Q: What does r²SCAN give for an O atom (bonded to 1 In, 1 Ga and 1 Zn; 2.78 Å from the defect) at interstitial H (charge -1; as a hydroxyl; nearest metals Ga at 2.2 Å, Ga at 2.5 Å, Ga at 2.7 Å, Zn at 2.8 Å and In at 3.0 Å) in amorphous InGaZnO4 (remark: such values missed their lab check; a learned potential made the glass; metals trap two of the electrons, and in HSE06 such forms are almost never as stable as charge +1; includes a lasting rearrangement of the glass; the sign means little, as η is near 1)?
A: The ¹⁷O NMR quadrupolar coupling parameter C_Q is -3.92 MHz and the quadrupole asymmetry parameter η is 0.94.